Simulation summary

SrGa (Pnma); r²SCAN; first-neighbor distance r(Ga–Ga) 2.60 Å; d$_{NN}$(Sr–Ga) 3.34 Å
C2H3AgN4 (#15); r2SCAN+rVV10; effective hole mass parallel to b 1.6 m₀; hole effective mass along [101] 2.7 m₀
Ag$_4$Zn (Immm); r²SCAN; density of states at the Fermi level 0.26 per eV per atom
Ti$_3$VGa$_2$ (Cmmm); r²SCAN; magnetic moment 0.10 μB/atom